Calculated properties

Task: estimate the r²SCAN-L result for Sc2Au2Zn3 [C2/m].
Answer: density of states within about 0.4 eV of the Fermi level 0.545 states/eV per atom

Task: estimate the r2SCAN result for the (10-10) C14 NbCr2 surface (t_film = 4.2 Å).
Answer: mean distance to the nearest neighbour 2.339 Å, distance between the film's outermost nuclei 2.413 Å and shortest distance between two atoms 2.202 Å

Q: What does BEEF-vdW give for ZrCo2Zn [P4/mmm]?
A: The density of states within about 0.4 eV of the Fermi level is 0.347 states/eV per atom.

Task: estimate the r2SCAN result for La_Ba (site 1 of 2) in BaAlGe [P63/mmc] (1 out of 16).
Answer: substitution energy -0.3 eV

Task: estimate the MS-PBEl result for the (100) Pt2CuGa surface [I4/mmm] (t_film = 9.9 Å) (remark: doubtful: it includes the strain energy of another functional's geometry).
Answer: surface energy 1.8 J/m²

Q: What does SevenNet-l3i5 (machine-learned potential) give for F_N in pyrite-type GeN2 (1 out of 16)?
A: The substitution energy is -2.1 eV.

Q: What does HSE06 give for neutral V_Ta in TaW6Al [P4/mmm] (32-site supercell)?
A: The density of states within about 0.4 eV of the Fermi level is 0.565 states/eV per atom.

Task: estimate the BEEF-vdW result for a neutral Si vacancy (next to 10 Mo) in Mo10Si5P [C2] (32-atom cell, from the pure elements) (remark: doubtful: it includes the strain energy of another functional's geometry).
Answer: formation energy 2.7 eV